Q: What does PBE+D3 give for a nanosheet of AsP (C2, monoclinic) (number of layers: 1)?
A: The conduction band minimum below the vacuum level is 3.8 eV.

Task: estimate the r2SCAN result for a (11-20)-oriented surface of Al4N3P (P3m1, trigonal) (4.9-Å-thick slab).
Answer: conduction band minimum below the vacuum level 3.4 eV

Task: estimate the r2SCAN result for a (11-20)-oriented surface of ZrSiC2 (R3m, rhombohedral) (9.9-Å-thick slab).
Answer: conduction band minimum below the vacuum level 2.7 eV

Task: estimate the SCAN result for a (001)-oriented slab of GeO2 (thickness ~7 Å, Si replacing the outermost Ge atoms).
Answer: conduction band minimum below the vacuum level 7.0 eV

Task: estimate the PBEsol result for a (1 0 0)-oriented surface of ordered Sc0.6Al0.4N (C2/m, monoclinic) (13.3-Å-thick slab).
Answer: conduction band minimum below the vacuum level 4.6 eV

Q: What does PBEsol give for a nanosheet of BiScSb2Se2Te4 (remark: doubtful)?
A: The conduction band minimum below the vacuum level is 4.7 eV.

Q: What does LDA give for a (11-20)-oriented surface of LuScO3 (P3m1, trigonal) (3.4-Å-thick slab)?
A: The conduction band minimum below the vacuum level is 2.3 eV.

Q: What does PBEsol give for a nanosheet of In3GaSe3Te (remark: doubtful)?
A: The conduction band minimum below the vacuum level is 4.0 eV.

Q: What does LDA give for a (0 1 0)-oriented surface of YScN2 (C2/m, monoclinic) (6.6-Å-thick slab)?
A: The conduction band minimum below the vacuum level is 2.1 eV.

Q: What does PBE+D3(BJ) give for a nanosheet of Hg2OI (C2/c, monoclinic) (2-layer-thick film) (remark: doubtful: the cells may differ in a second way, such as a distortion that only some of them made, so their differences needn't come from the stated change)?
A: The conduction band minimum below the vacuum level is 4.2 eV.

Q: What does LDA give for a (11-20)-oriented surface of wurtzite GaP (P63mc, hexagonal) (7.7-Å-thick slab)?
A: The conduction band minimum below the vacuum level is 4.0 eV.
When GaP (F-43m) is measured, the electron affinity is 4 eV (300 K).

Q: What does LDA give for a (11-20)-oriented surface of ilmenite NaSbO3 (R-3, rhombohedral) (10.7-Å-thick slab)?
A: The conduction band minimum below the vacuum level is 5.2 eV.